Compound; Space group; Case; Functional; Remark; Result
BaB6; Pm-3m; -; optB88-vdW; -; calculated gap between filled and empty levels 0.090 eV
MnFe2Al; I4/mmm; Bi substituting for Mn, 1 in 8; BEEF-vdW; doubtful: it includes the strain energy of another functional's geometry; substitution energy 2.90 eV
Ca2AgN(001) surface; Cmcm; 9.8 Å slab; vdW-DF-C09; -; work function 2.38 eV
Sc4IrCu2Al; R-3m; Zr incorporated on the Sc sublattice (Zr_Sc) (next to 3 Al, 4 Cu, 1 Ir and 6 Sc), 1 out of 16; HSE; -; density of states within about 0.4 eV of the Fermi level 0.488 states/eV per atom